{"formula": "delta′-LiAl3", "sg": "Pm-3m", "case": "(111) surface, 9.3 Å film", "xc": "PBE", "remark": "doubtful: it includes the strain energy of another functional's geometry", "surface energy [J/m²]": 0.76}
{"formula": "orthorhombic Al2CuCo", "sg": "Pmn21", "case": "(100) surface plane, thickness t = 4.1 Å", "xc": "PBEsol", "surface energy [J/m²]": 1.62}
{"formula": "δ-WN", "case": "(11-20) surface plane, thickness t = 7.2 Å", "xc": "PBE", "surface energy [J/m²]": 1.76}
{"formula": "orthorhombic HfSi2C3", "sg": "Cmc21", "case": "(110) surface plane, thickness t = 5.0 Å", "xc": "PBEsol", "surface energy [J/m²]": 2.16}
{"formula": "rhombohedral Sb", "sg": "R-3m", "case": "(10-11) surface, 14.4 Å film", "xc": "PBE", "surface energy [J/m²]": 0.31}
{"formula": "tetragonal NbTaTe8", "sg": "P422", "case": "(100) surface plane, thickness t = 19.4 Å", "xc": "r2SCAN", "surface energy [J/m²]": 0.11}
{"formula": "orthorhombic CuCoSi2", "sg": "Pmn21", "case": "(010) surface plane, thickness t = 10.3 Å", "xc": "PBE", "remark": "doubtful: it includes the strain energy of another functional's geometry", "surface energy [J/m²]": 1.80}
{"formula": "W3Ge2Si4", "sg": "C2/m", "case": "(010) surface, 9.1 Å film", "xc": "SCAN", "remark": "doubtful: it includes the strain energy of another functional's geometry", "surface energy [J/m²]": 2.31}